Computed values

Q: What does r2SCAN meta-GGA give for the (001) surface of orthorhombic CsMnO4 (Pnma) (7.9 Å film)?
A: The calculated smallest direct gap is 2.521 eV.

Task: estimate the DFT (PBEsol) result for a (100)-oriented surface of orthorhombic bismuth oxysulfide (Bi2O2S) (Pnnm) (7.6 Å thick film).
Answer: calculated smallest direct gap 1.764 eV

Q: What does HSE12 give for a (11-20)-oriented surface of trigonal thallium hexafluorogermanate (Tl2GeF6) (P-3m1) (11.6 Å thick film)?
A: The calculated smallest direct gap is 6.301 eV.

Q: What does HISS give for a (100)-oriented surface of tetragonal Ac2 Mg1 O4 (I4/mmm) (7.9 Å thick film)?
A: The calculated smallest direct gap is 4.157 eV.